Simulation summary

formula & space group & case & theory & remark & result \\
\hline
Mg6CdO7 & I4/mmm & on the lattice of Mg6ZnO7 & hybrid DFT (HSE06) & - & theoretical band gap 3.27 eV \\
Cl6LuNa3 & R3 & - & PET-MAD-S 1.6+D3(BJ) (machine-learned potential) & - & elastic stiffness coefficient c44 12.71 GPa; ν_VRH 0.313; speed of sound (longitudinal, polycrystalline) 3.464 km s⁻¹; polycrystalline shear wave velocity 1.806 km s⁻¹; Debye characteristic temperature from elastic data 206.4 K \\
CsF6Ge2K & Pm & - & N12 & - & theoretical Eg^dir 3.867 eV \\
As3BIn4Sb2 & R3m & - & WC & doubtful: it includes the strain energy of another functional's geometry & formation energy 0.15 eV per atom \\
S2SeY3 & P-3m1 & - & DFT (r2SCAN) & - & bulk resistivity at room temperature 38.5 μΩ cm \\
Heusler AlCu2Ti & - & +1.6% biaxial strain in the (001) plane & optB88-vdW & - & D(E) averaged from about 0.2 eV below to about 0.2 eV above EF 0.453 states/eV per atom; Fermi velocity averaged over the Fermi surface 4.619 10⁵ m/s; strain-induced change in total energy 2.177 meV per atom; average in-plane stress (σxx + σyy)/2 (tensile > 0) 1.920 GPa \\
Be2Zn2TeS3 & Cm & - & DFT (r2SCAN) & - & average volume per atom 18.8 A^3/atom \\
Hf2ZrSnSe8 & P3m1 & - & rVV10 & doubtful: the gap is so narrow that the bands may be inverted & hole conductivity effective mass (directional harmonic mean) 0.474 m_e \\
hexagonal gadox & P-3m1 & - & MACE-MPA-0 (machine-learned potential) & without LO-TO splitting & highest optical phonon frequency at Γ 411 1/cm \\
RbZnInBr6 & P312 & - & DFT (r2SCAN) & without LO-TO splitting & highest optical phonon frequency at Γ 195 1/cm \\
Mg5ZnTe6 & P-31m & +2% uniaxial strain along [0001] & PBEsol+SOC & - & average volume per atom 25.6 A^3/atom \\
Ca4ClSbTe2 & I4/mmm & - & r2SCAN+D4 & - & average volume per atom 30.9 A^3/atom \\